DFT results

Compound & System & Theory & Remark & Thermodynamic threshold energy at 0 K [eV] \\
\hline
gas-phase dissociative ionization e⁻ + SiEtCl → SiEt⁺ + Cl + 2 e⁻ & - & PBE0-D3(BJ)//ωB97X-D3(BJ) & not checked against measurements & 11.30 \\
gas-phase dissociative electron attachment e⁻ + 1,4-C6H4F2 → C6H3F2⁻ (SMILES Fc1[c]cc(F)cc1) + H & parent molecule: 1,4-difluorobenzene & ωB97M-V//ωB97X-D3(BJ) & not checked against measurements & 2.90 \\
the gas-phase dissociative electron attachment e⁻ + SiOFBr → SiFBr⁻ + O & - & ωB97M-V//ωB97X-D3(BJ) & not checked against measurements & 4.45 \\
dissociative ionization of gaseous Ni(NH2) by electron impact yielding Ni⁺ + NH2 + 2 e⁻ & - & r2SCAN-D4//ωB97X-D3(BJ) & not checked against measurements; the double hybrid and the other functionals disagree & 11.08 \\
electron-attachment-induced cleavage of vapor-phase CHF2 into neutral CF2 and the atomic hydrogen anion & - & B2GP-PLYP-D3(BJ)//ωB97X-D3(BJ) & not checked against measurements & 2.27 \\
reaction Bi(SH)3(g) + e⁻ → Bi(SH)2⁺(g) + SH(g) + 2e⁻ & - & CCSD(T)//ωB97X-D3(BJ) & not checked against measurements & 9.55 \\
gas-phase ion-pair formation e⁻ + BMeI2 → BI2⁺ + CH3⁻ + e⁻ & - & B2GP-PLYP-D3(BJ)//ωB97X-D3(BJ) & not checked against measurements & 11.06 \\
the gas-phase dissociative ionization e⁻ + GaH(OtBu) → Ga(OtBu)⁺ + H + 2 e⁻ & - & CCSD(T)//ωB97X-D3(BJ) & not checked against measurements & 9.90 \\